1. Si(111), with one H on each top Si atom, then modified (added HF: 0.9 per nm²), recoil ejection of F from the surface, kick along the outward normal to the F atom, which has 1 F-Si bond to the surface and is outermost, 1.15 nm² cell at 0 K, one trajectory after a recoil of 6.616 eV: r²SCAN molecular dynamics net potential-energy increase ΔE<sub>p</sub> after 6.88 fs 1.59 eV, net potential-energy increase ΔE<sub>p</sub> after 15.16 fs 3.24 eV, net potential-energy increase ΔE<sub>p</sub> after 24.16 fs 4.27 eV, net potential-energy increase ΔE<sub>p</sub> after 36.16 fs 4.98 eV, net potential-energy increase ΔE<sub>p</sub> after 51.16 fs 5.46 eV, net potential-energy increase ΔE<sub>p</sub> after 67.66 fs 5.64 eV